Simulation summary

| formula | system | theory | remark | energy change on moving the solute from a substitutional site in bulk Cu to the segregation site [eV] |
|---|---|---|---|---|
| Si at the Σ11 (332)[1-10] symmetric tilt grain boundary in fcc Cu | substituting on the most open Cu site, one solute atom per 1.20 nm² | r²SCAN | this method missed its lab check | 0.01 |